First-principles data

Within PBEsol on HSE06 geometries, the (Mg(Al)–Ti(Al)) defect complex in AlN (charge -1, spin 1/2, about Cs symmetry, nucleus: Al with 4 N at 1.85 to 1.89 Å, 3.03 Å from the atom with the most spin, mean of 2 alike) is found to have an e²qQ/h of ²⁷Al of -3.44 MHz and a local spin population from Voronoi analysis of 0.007 electrons.